DFT results

monoclinic ScZr3Mn8 [Cm, no. 8]; r2SCAN (remark: metallic, and in good metals electrons carry most of the heat); Pugh's ratio B/G 1.03; longitudinal wave speed c_L 5.21 km/s; transverse sound velocity 3.39 km/s; mean acoustic wave velocity 3.72 km/s; Debye temperature θ_D 433 K; glass limit of κ_lat 1.0 W m⁻¹ K⁻¹
C14H13PS [P21]; HSE06; theoretical bandgap 4.2 eV
orthorhombic SrYCu2 [Amm2, no. 38]; r2SCAN; unscreened intraband plasma energy 3.43 eV; lowest of the three principal unscreened plasma energies 3.15 eV; energy of the lowest plasmon mode 6.10 eV; plasmonic figure of merit −ε′/ε″ at 633 nm 1.1; absorptance averaged over the solar spectrum in the opaque limit 36 %; visible transmittance T_vis at a film thickness of 10 nm 45 %
rhombohedral La8As3TeSe4 [R-3m, no. 166]; r2SCAN+rVV10; hyperbolic spectral bandwidth Δ(ħω) 0.00 eV; average interband contribution to Im(ε) in the 800–2500 nm range 4.5
BaPdAuGa2 [P4/nmm]; r2SCAN; real dielectric function ε_1(633 nm) -13; dielectric loss factor ε″ at 633 nm wavelength 16
rhombohedral EuOF, 151Eu Mössbauer effect; r2SCAN; δ_IS (Eu, rel. to EuF3) 1.2 mm/s
monoclinic Ca2RhGa6 [C2/m, no. 12]; r2SCAN; single-crystal elastic constant C44 58.7 GPa; single-crystal elastic constant C55 45.7 GPa; single-crystal elastic constant C66 44.0 GPa; single-crystal elastic constant C15 -1.5 GPa; single-crystal elastic constant C25 7.4 GPa; single-crystal elastic constant C35 5.8 GPa
Zr2RhIn [P4/mmm]; r2SCAN; minimum Zr–Rh interatomic distance 2.84 Å; smallest indium–indium separation d_min 3.09 Å
cubic Sc2Co21B6 [Fm-3m, no. 225]; r2SCAN; d(log moment)/d(log volume) 1.19; B 207 GPa
rhombohedral La2Ni5Zn2 [R-3m, no. 166]; r2SCAN; volume-normalized absorption cross section of a small nanosphere in water (400–700 nm) 16 μm²/μm³; volume-normalized absorption cross section of a small nanosphere in water (700–1350 nm) 4.1 μm²/μm³
tetragonal Ca2Rh3PtSb4 [P-4m2, no. 115]; r2SCAN; volume-normalized absorption cross section of a small nanosphere in water (400–700 nm) 28 μm²/μm³; volume-normalized absorption cross section of a small nanosphere in water (700–1350 nm) 6.9 μm²/μm³
V2PdPt [P4/mmm]; r2SCAN with spin–orbit coupling; μ_orb of V (spins ∥ c) -0.009 μB; orbital contribution to the V magnetic moment with spins oriented along the a axis -0.003 μB
tetragonal BaNbO2N [P4mm, no. 99]; r2SCAN; 2p-projected electron count per N site in the occupied bands 4.2; normalized first moment of the occupied N 2p projected density of states about the VBM -1.18 eV
cubic La12Co6Pt [Im-3, no. 204]; r2SCAN; smallest cobalt–cobalt separation d_min 2.26 Å; minimum La–Co interatomic distance 2.80 Å; minimum La–Pt interatomic distance 3.58 Å
tetragonal CsTlSeO4 [I-4, no. 82]; r2SCAN+rVV10; minimum Se–O interatomic distance 1.65 Å; minimum Tl–O interatomic distance 2.67 Å; minimum Cs–O interatomic distance 2.99 Å
monoclinic RbLi2PaBr8 [C2/m, no. 12]; HSE06; theoretical smallest direct gap 2.58 eV; theoretical energy gap including spin-orbit interaction 2.37 eV; theoretical direct gap E_g,dir with spin-orbit coupling included 2.38 eV
monoclinic Ag2Sc2PaS6 [C2/m, no. 12]; r2SCAN; CBM effective mass 3.40 m0
MnF3 [P21/c]; HSE06; theoretical bandgap 2.6 eV
monoclinic La5Se5S [C2/m, no. 12]; r2SCAN+rVV10; hyperbolic spectral bandwidth Δ(ħω) 0.00 eV; average interband contribution to Im(ε) in the 800–2500 nm range 6.5
orthorhombic Pt2Ge3 [Pnma, no. 62]; r2SCAN; single-crystal elastic constant C11 229 GPa; single-crystal elastic constant C12 103 GPa; single-crystal elastic constant C13 103 GPa; single-crystal elastic constant C22 147 GPa; single-crystal elastic constant C23 104 GPa; single-crystal elastic constant C33 257 GPa
orthorhombic Y4SbTe3 [Cmmm, no. 65], 121Sb Mössbauer effect; r2SCAN+rVV10; δ_IS (Sb, rel. to InSb) 1.77 mm/s; Sb Mössbauer quadrupole coupling constant e²qQ 0.43 mm/s; electric field gradient V_zz at Sb -0.97 ×10²¹ V/m²; asymmetry parameter of the electric field gradient at Sb 0.25
cubic PdPtIn2 [Fm-3m, no. 225]; r2SCAN; λ at the reflectance dip 610 nm; reflectance R(λ_dip) 39 %
tetragonal Zr6ZnAl [P4/mmm, no. 123]; r2SCAN; Zr 4d partial density of states at the Fermi level per eV per Zr atom 1.02; Zn 3d partial density of states at the Fermi level per eV per Zn atom 0.016; Al 3p partial density of states at the Fermi level per eV per Al atom 0.15
orthorhombic SrCu2Ga3 [Cmcm, no. 63]; r2SCAN; average atomic basin volume of strontium from Bader analysis 19.5 Å3; average atomic basin volume of copper from Bader analysis 15.2 Å3; average atomic basin volume of gallium from Bader analysis 19.1 Å3
orthorhombic YZrAl2 [Pmmm, no. 47]; r2SCAN; volume-normalized absorption cross section of a small nanosphere in water (400–700 nm) 15 μm²/μm³; volume-normalized absorption cross section of a small nanosphere in water (700–1350 nm) 6.0 μm²/μm³
orthorhombic NbRh5 [Cmmm, no. 65]; r2SCAN; Nb 4d partial density of states at the Fermi level per eV per Nb atom 0.24; Rh 4d partial density of states at the Fermi level per eV per Rh atom 0.76
tetragonal Ta5Nb4Rh [P4/mmm, no. 123]; r2SCAN; color coordinate L* 80; CIELAB red-green coordinate a* 4; yellowness (b*) 8; colour coordinate C* (CIELAB) 9
monoclinic BaCuMgF7 [P2_1/c, no. 14]; HSE06; theoretical bandgap 3.5 eV
orthorhombic Rb4P21I [Cmcm, no. 63]; r2SCAN+rVV10; single-crystal elastic constant C44 4.8 GPa; single-crystal elastic constant C55 13.9 GPa; single-crystal elastic constant C66 9.7 GPa
orthorhombic YFe5B2 [Immm, no. 71]; r2SCAN; compression modulus 169 GPa
orthorhombic GeVO4 [Cmmm, no. 65]; r2SCAN+U; bandgap pressure coefficient α_P 1.4 meV/GPa; theoretical band-gap deformation potential dE_g/d ln V -0.36 eV; theoretical rate of change of the minimum vertical gap with the natural logarithm of volume -0.38 eV; d(log moment)/d(log volume) 0.38; B 261 GPa
tetragonal SrPdAuAs2 [P4/nmm, no. 129]; r2SCAN (remark: metallic, and in good metals electrons carry most of the heat); Pugh's ratio B/G 3.36; longitudinal wave speed c_L 3.81 km/s; transverse sound velocity 1.76 km/s; mean acoustic wave velocity 1.98 km/s; Debye temperature θ_D 214 K; glass limit of κ_lat 0.54 W m⁻¹ K⁻¹